First-principles data

compound; symmetry; system; functional; remark; result
CH3NCH2* → CH3NCH* + H* on Rh(111); -; -; rev-vdW-DF2; not checked against measurements; reaction energy (each species adsorbed separately) -0.28 eV
the gas-phase dissociative electron attachment e⁻ + Ir(O)H2 → Ir(O)H + H⁻; -; -; CCSD(T)//ωB97X-D3(BJ); "not checked against measurements; some of this molecule's thresholds have a large triples correction"; thermochemical threshold energy at 0 K 2.19 eV
Si2N2O; Cmc21; Sn on Si's site, charge -1, spin 1/2, about C1 symmetry, nucleus: Si with 1 O at 1.62 Å and 3 N at 1.72 to 1.75 Å, 3.02 Å from the atom with the most spin; DD-PBE0 on HSE06 geometries; "this charge is never the stable one; the isotropic part lacks core polarization"; "isotropic ²⁹Si hyperfine coupling a 12.5 MHz; axial ²⁹Si hyperfine coupling b (A∥ = a + 2b) -0.80 MHz"
surface reaction CH2NH2_ads → CHNH2_ads + H_ads on TiN(100), N/Ti termination; -; -; harmonic transition-state theory on rev-vdW-DF2; this method missed its lab check on barriers; "log10 of the forward rate constant in s⁻¹ (200 °C) -2.8; log10 of the forward rate constant in s⁻¹ (300 °C) 0.0; log10 of the forward rate constant in s⁻¹ (400 °C) 2.0; log10 of the backward rate constant in s⁻¹ (300 °C, per site at unit coverages) 10.4"